When Rb2SiH6 [Fm-3m] is calculated with r2SCAN0, the computed smallest direct gap is 4.578 eV.